Simulation summary

## magnesium oxide (MgO) (space group No. 225), point defect Au_Mg, charge +2, spin 1/2, about D4h symmetry, nucleus: Mg with 6 O at 2.04 to 2.11 Å, 4.29 Å from the atom with the most spin, mean of 2 alike
PBEsol on HSE06 geometries results
quadrupole coupling eQVzz/h of ²⁵Mg: -0.77 MHz
net spin on the atom (in its Voronoi cell): 0.012 electrons